First-principles data

Compound	System	Method	Remark	Result
amorphous In-Ga-Zn oxide (In:Ga:Zn = 3:1:2)	O atom (bonded to 2 In and 1 Ga at 1.83 to 2.11 Å), defect-free, quenched sample 5	r2SCAN	such values missed their lab check; a learned potential made the glass	quadrupole coupling C_Q of ¹⁷O 4.62 MHz; field-gradient asymmetry η 0.37
gas-phase reaction ZnH(CF3) → Zn + CHF3	-	CCSD(T)//PBE0-D3(BJ)	not checked against measurements	reaction enthalpy at 298 K -40.1 kJ/mol
reaction Zn(C2H5)(hfac)* → Zn(hfac)* + C2H5* on Ir(111)	hfac: hexafluoroacetylacetonate	rev-vdW-DF2	-	Zn-C distance in the transition state (breaking bond) 2.86 Å; magnitude of the transition state's imaginary frequency (rigid slab) 40 cm-1; net Bader charge on the adsorbate in the transition state -0.26 e; zero-point correction to the forward barrier -0.02 eV
the first transition state in the aqueous oxidation of the Si-Si bond of Si(OH)-Si at a corner of a ten-atom cage cut from silicon and capped with H, as on a (111) face (a cluster model of silicon) by H2O2	3 further explicit waters, etchant at 1 mol/L, multistep oxidation; at this point: Si-O forms and H transfer	ωB97M-V/SMD//B3LYP-D4	-	Si-Si Wiberg bond order (bond to the leaving group) 0.92; intrinsic atomic orbital charge on the central Si 0.68 e; intrinsic atomic orbital charge on the leaving Si 0.17 e; Si-O Wiberg bond order (forming bond) 0.32
(2×1)-reconstructed Si(100) surface with each dimer atom capped by a single F	etch step (*Si)CF3 + HF(g) → *SiF + CHF3(g) (HF breaking the last C-Si back bond; once the site has reacted with 2 F2; C in place of the reacting Si atom), A_cell = 1.18 nm²	HSE06-D3(BJ)//r2SCAN+rVV10	not checked against measurements; may include the relief of strain in an etched pit	reaction energy (from the separated reactants to the separated products) -1.51 eV; reaction energy (from the separated reactants to the adsorbed products, before desorption) -1.73 eV; desorption energy of the gaseous product 0.22 eV
the (41-51) twin boundary in WC-type MoP	-	r2SCAN	-	radius of the largest interstitial hole, to the nearest nucleus 2.14 Å
hydroxylated α-Al2O3(0001) surface with 15.3 bridging OH groups per nm²	Si atom (bonded to 2 H and 2 Cl, and to O of the surface) of intact adsorbed SiH2Cl2, θ = 0.73 nm⁻²	PBEsol ΔSCF on r2SCAN+rVV10 geometries	not checked against measurements; a bond of the surface opens	core-level Si 2p3/2 binding-energy shift (relative to Si bonded to 2 H and 2 Cl in gaseous SiH2Cl2) -2.54 eV
a-In-Ga-O (cation ratio In:Ga = 1:1)	O atom (bonded to 2 In and 2 Ga; 3.54 Å from the defect) at an O vacancy holding one H (charge -1; as H on metal; the missing O was bonded to 3 In and 1 Ga; nearest metals In at 2.0 Å, Ga at 2.1 Å, In at 2.2 Å, In at 2.4 Å and Ga at 3.2 Å)	HSE06 on r2SCAN geometries	such values missed their lab check; a learned potential made the glass; it may ionize in a larger cell; metals trap two of the electrons, and in HSE06 such forms are almost never as stable as charge +1	quadrupole coupling C_Q of ¹⁷O 3.66 MHz